{"formula": "amorphous Al2O3 on bixbyite In2O3(001)", "case": "In atom (bonded to 4 O at 2.15 to 2.27 Å and 1 In at 2.82 Å; 2.2 Å from the defect's centre; 1.3 Å into the bixbyite In2O3 from the interface) at an O vacancy (charge 0; 0.1 Å into the amorphous Al2O3 from the interface) in a stack", "xc": "r2SCAN ΔSCF on HSE06 geometries", "remark": "atoms' shifts narrowly missed their lab check; one small model of the interface; includes a wider rearrangement of the stack", "XPS binding-energy shift of In 3d from the same atom's defect-free value [eV]": -0.37}